Calculated properties

Substitutional silver on the cadmium site (site 4 of 6) in monoclinic Cd2STe in Pm, no. 6 (substituted fraction x = 1/12) was studied in hybrid DFT (HSE06) (remark: doubtful), where its net spin moment of the cell equals 0.000 μB and its largest spin moment on one atom equals 0.000 μB.
Within DFT (r2SCAN), hexagonal ScAuZn in P-62m, no. 189 is found to have a formation energy of -0.7 eV per atom.
tetragonal NaBeP in P4/nmm, no. 129 was studied in PBEsol+D3(BJ), where its lowest optical phonon at the zone centre (negative if imaginary) equals 161.6 cm⁻¹.
orthorhombic In2BiTe (001) in Cmcm, no. 63 (film thickness 12.4 Å) was studied in DFT (r2SCAN), where its mean distance to the nearest neighbour equals 2.949 Å, its distance between the film's outermost nuclei equals 10.14 Å and its shortest distance between two atoms equals 2.883 Å.
Within DFT-PBEsol, a slab cut parallel to the (100) plane of BaMgAu2Zn (around 9 Å in thickness) is found to have a work function of 3.4 eV.
tetragonal Hf3Te2 in I4/mmm, no. 139 was studied in mBEEF, where its density of states within about 0.4 eV of the Fermi level equals 0.584 states/eV per atom.
Within DFT (r2SCAN), substitutional arsenic on the tin site (next to 2 Si and 2 Sn) in triclinic SiSn in P1, no. 1 (substituted fraction x = 1/16) is found to have a density of states within about 0.4 eV of the Fermi level of 0.193 states/eV per atom.
Within DFT (LDA), PtPd8Zn2 in C2/m (remark: doubtful: it includes the strain energy of another functional's geometry) is found to have a formation energy of -0.2 eV per atom.
Within DFT (LDA), rhombohedral Ag4In (10-11) in R-3m, no. 166 (film thickness 7.7 Å) is found to have a work function of 4.4 eV.
orthorhombic Cd4Hg2SeSTe4 in C222, no. 21 was studied in Stillinger-Weber (force field), where its bulk modulus equals 47 GPa.
A two-dimensional structure of monoclinic SnGeO3 in P21/c, no. 14 (1L) was studied in r²SCAN+rVV10, where its formation energy equals -1.6 eV per atom.
Within r²SCAN+rVV10, substitutional copper on the manganese site in orthorhombic lithium manganese silicate in Pmn21, no. 31 (substituted fraction x = 1/4) (remark: doubtful: the moment doesn't fit the electron count, so bands are partly filled on this k-mesh) is found to have a calculated widest gap near the Fermi level of 2.806 eV and a calculated gap between filled and empty levels of 0.000 eV.
tetragonal Cu8As (110) in I4/mmm, no. 139 (film thickness 10.8 Å) was studied in DFT (r2SCAN), where its work function equals 4.6 eV.
A neutral palladium vacancy (site 2 of 4) in tetragonal Hf2ZrPd9 in P4/mmm, no. 123 (simulation box of 24 atoms) was studied in DFT (r2SCAN) (remark: doubtful: the average over energy may be far from the value at the Fermi level itself, and can even change the other way), where its density of states within about 0.4 eV of the Fermi level equals 0.489 states/eV per atom.
Within DFT-PBEsol, a (110) film of Mg2Cr2O7 (about 15 Å thick (on the ordered crystal's own axes), with Se for the outermost O) is found to have a calculated band gap of 0.2 eV.
Within hybrid DFT (HSE06), substitutional silicon on the phosphorus site in rhombohedral BaNi2P2O8 in R-3, no. 148 (substituted fraction x = 1/8) (remark: not the ground state) is found to have a calculated widest gap near the Fermi level of 4.280 eV, a calculated gap between filled and empty levels of 0.555 eV, a net spin moment of the cell of 15 μB and a largest spin moment on one atom of 1.730 μB.